First-principles data

orthorhombic Al2Ga2AsSb3 (space group No. 25) / hybrid DFT (HSE06) / formation energy: -0.3 eV per atom
monoclinic Cd6S4TeSe (space group No. 8) / DFT-PBEsol / formation energy: -0.6 eV per atom
hexagonal CsBeSb (space group No. 187) / DFT-PBEsol / formation energy: -0.2 eV per atom
Be2F3I (space group Cm) / DFT (LDA) / formation energy: -2.6 eV per atom
ZrTe2S6 (space group C2/m) / r2SCAN+D3(BJ) / formation energy: -0.6 eV per atom
monoclinic Ca4Mg4SeSTe6 (space group No. 6) / optB86b-vdW (remark: doubtful: it includes the strain energy of another functional's geometry) / formation energy: -1.3 eV per atom
trigonal WMo2S5Te (space group No. 156) / rVV10 / formation energy: -0.8 eV per atom
rhombohedral TlRhF6 (space group No. 148) / DFT-PBEsol / formation energy: -1.6 eV per atom
tetragonal NaCd2GaSe4 (space group No. 121) / rVV10 (remark: doubtful: it includes the strain energy of another functional's geometry) / formation energy: -0.7 eV per atom
orthorhombic Hf2RuSi2 (space group No. 71) / SevenNet-0 (machine-learned potential) / formation energy: -0.9 eV per atom
orthorhombic ordered Hf0.5Zr0.5C (space group No. 59) / hybrid DFT (HSE06) (remark: doubtful: it includes the strain energy of another functional's geometry) / formation energy: -1.0 eV per atom
hexagonal NaTlS2 (space group No. 187) / DFT (r2SCAN) / formation energy: -0.6 eV per atom
cubic ZrNiCuAl (space group No. 216) / mBEEF / formation energy: -0.6 eV per atom
tetragonal MgGeSb2 (space group No. 122) / TM / formation energy: 0.0 eV per atom
monoclinic Al2Se5 (space group No. 12) / SevenNet-0+D3(BJ) (machine-learned potential) / formation energy: -0.6 eV per atom
La2SH4 (space group R-3m) / PET-OMat-S+D3(BJ) (machine-learned potential) / formation energy: -1.1 eV per atom
rhombohedral Al7P2Sb5 (space group No. 160) / DFT-PBEsol / formation energy: -0.2 eV per atom
tetragonal Cs2PbClI4Br (space group No. 107) / PET-OMat-S (machine-learned potential) (remark: doubtful: it relaxed to a cell whose proportions differ from the given one's by over 8%) / formation energy: -1.1 eV per atom
Cs2RbKI4 (space group Cmmm) / DFT (r2SCAN) / formation energy: -1.8 eV per atom
La6LuScO2 (space group Fm-3m) / rev-vdW-DF2 (remark: doubtful: it includes the strain energy of another functional's geometry) / formation energy: -1.2 eV per atom
monoclinic WP2 (space group No. 12) / hybrid DFT (HSE06) (remark: doubtful: it includes the strain energy of another functional's geometry) / formation energy: -0.4 eV per atom
hexagonal RbKHgP (space group No. 186) / hybrid DFT (HSE06) / formation energy: -0.1 eV per atom
orthorhombic KTlSSe (space group No. 24) / MACE-MPA-0 (machine-learned potential) / formation energy: -0.6 eV per atom
AsSe5F (space group P1) / DFT (LDA) (remark: doubtful: it includes the strain energy of another functional's geometry) / formation energy: -0.3 eV per atom